crystal & case & functional & remark & 0 K bond dissociation energy [eV] \\
\hline
gas-phase dissociation ZnH(OSiMe3) → Zn(OSiMe3) + H & - & r2SCAN-D4//ωB97X-D3(BJ) & not checked against measurements & 3.43 \\
unimolecular gas-phase decomposition of MoH(CO) to MoH + CO & - & r2SCAN-D4//ωB97X-D3(BJ) & not checked against measurements & 1.04 \\
dissociation of HNO into NH and O in the gas phase & - & CCSD(T)//ωB97X-D3(BJ) & not checked against measurements & 5.02 \\
the gas-phase dissociation LaI2(OH) → LaI2 + OH & - & PBE0-D3(BJ)//ωB97X-D3(BJ) & not checked against measurements & 5.37 \\
the gas-phase dissociation WF(NH2) → WF + NH2 & - & ωB97M-V//ωB97X-D3(BJ) & not checked against measurements; a ground state's spin is unsure & 4.64 \\
gas-phase dissociation TaMe4 → TaMe3 + CH3 & - & PBE0-D3(BJ)//ωB97X-D3(BJ) & not checked against measurements; a structure keeps a stray imaginary mode; a ground state's spin is unsure & 3.07 \\
gas-phase dissociation AlH2(SMe) → AlH(SMe) + H & - & ωB97M-V//ωB97X-D3(BJ) & not checked against measurements & 3.63 \\
dissociation of GeH$_2$Br$_2$ into GeHBr$_2$ and H in the gas phase & - & CCSD(T)//ωB97X-D3(BJ) & not checked against measurements & 3.39 \\
dissociation of CuCl(N$_2$) into Cu(N$_2$) and Cl in the gas phase & - & r2SCAN-D4//ωB97X-D3(BJ) & not checked against measurements; a ligand is only loosely held, with no true bond & 5.20 \\
dissociation of SiCl$_3$I into SiCl$_2$I and Cl in the gas phase & - & ωB97M-V//ωB97X-D3(BJ) & not checked against measurements & 4.60 \\
dissociation of InBr$_3$(C$_2$H$_4$) into InBr$_2$(C$_2$H$_4$) and Br in the gas phase & - & ωB97M-V//ωB97X-D3(BJ) & not checked against measurements & 3.28 \\
gas-phase dissociation Ni(CO)3(py) → Ni(CO)2(py) + CO & py: pyridine & PBE0-D3(BJ)//ωB97X-D3(BJ) & not checked against measurements & 1.10 \\
the gas-phase dissociation FeMe2 → FeMe + CH3 & - & CCSD(T)//ωB97X-D3(BJ) & not checked against measurements; spin-contaminated & 2.75 \\
gas-phase dissociation SbH2(vinyl) → SbH(vinyl) + H & - & ωB97M-V//ωB97X-D3(BJ) & not checked against measurements & 2.71 \\
dissociation of (COF)$_2$ into CFCFO and O in the gas phase & parent molecule: oxalyl fluoride & PBE0-D3(BJ)//ωB97X-D3(BJ) & not checked against measurements; a ground state's spin is unsure & 7.78 \\
dissociation of NbO$_2$(OH) into NbO(OH) and O in the gas phase & - & PBE0-D3(BJ)//ωB97X-D3(BJ) & not checked against measurements & 6.58 \\
gas-phase dissociation Rh(hfac)(CO)2 → Rh(CO)2 + hfac & hfac: hexafluoroacetylacetonato & PBE0-D3(BJ)//ωB97X-D3(BJ) & not checked against measurements & 4.33 \\
dissociation of SiOFBr into SiFBr and O in the gas phase & - & CCSD(T)//ωB97X-D3(BJ) & not checked against measurements & 5.41 \\
dissociation of NbF$_3$ into NbF$_2$ and F in the gas phase & - & B2GP-PLYP-D3(BJ)//ωB97X-D3(BJ) & not checked against measurements; a ground state's spin is unsure & 5.68 \\
gas-phase dissociation InMeCl → InMe + Cl & - & B2GP-PLYP-D3(BJ)//ωB97X-D3(BJ) & not checked against measurements & 2.71 \\
gas-phase dissociation Sb2 → Sb + Sb & parent molecule: diantimony & B2GP-PLYP-D3(BJ)//ωB97X-D3(BJ) & not checked against measurements & 2.94 \\
dissociation of PClBr$_2$ into PBr$_2$ and Cl in the gas phase & - & PBE0-D3(BJ)//ωB97X-D3(BJ) & not checked against measurements & 3.18 \\
dissociation of CHClI$_2$ into CClI$_2$ and H in the gas phase & - & r2SCAN-D4//ωB97X-D3(BJ) & not checked against measurements & 3.64 \\
dissociation of AlH(SH) into Al(SH) and H in the gas phase & - & ωB97M-V//ωB97X-D3(BJ) & not checked against measurements & 1.63 \\
the gas-phase dissociation IrH2F2 → IrHF2 + H & - & ωB97M-V//ωB97X-D3(BJ) & not checked against measurements & 2.53 \\
dissociation of SiHBr$_2$I into SiBr$_2$I and H in the gas phase & - & PBE0-D3(BJ)//ωB97X-D3(BJ) & not checked against measurements & 3.45 \\
the gas-phase dissociation InCl3(CO) → InCl2(CO) + Cl & - & ωB97M-V//ωB97X-D3(BJ) & not checked against measurements & 3.85 \\
gas-phase dissociation Ir(MeCp)(C2H4)2 → Ir(C2H4)2 + MeCp & - & B2GP-PLYP-D3(BJ)//ωB97X-D3(BJ) & not checked against measurements & 4.05 \\
the gas-phase dissociation CoMe(CO) → CoMe + CO & - & CCSD(T)//ωB97X-D3(BJ) & not checked against measurements; spin-contaminated & 1.58 \\
gas-phase dissociation Mo(NtBu)(OH) → Mo(OH) + NtBu & - & r2SCAN-D4//ωB97X-D3(BJ) & not checked against measurements & 4.73 \\
the gas-phase dissociation Ni(OMe) → Ni + OCH3 & - & r2SCAN-D4//ωB97X-D3(BJ) & not checked against measurements; an electronic state is unsure & 2.77 \\
the gas-phase dissociation SiH2(CF3) → SiH(CF3) + H & - & r2SCAN-D4//ωB97X-D3(BJ) & not checked against measurements & 3.10 \\